DFT results

* Pt2ZnGe2 (P-3m1), (10-10) surface, 11.2 Å film: DFT-PBEsol surface energy 1.3 J/m2
* Al₂B₂P₃As (#156), (11-20)-oriented surface, t_film = 3.5 Å: PET-MAD-S 1.6 (machine-learned potential) surface energy 0.4 J/m2
* AlGeP (#156), (11-20)-oriented surface, t_film = 9.8 Å: DFT-r2SCAN surface energy 1.1 J/m2
* GaZnTi (#187), (11-20)-oriented surface, t_film = 4.2 Å: DFT-r2SCAN surface energy 1.5 J/m2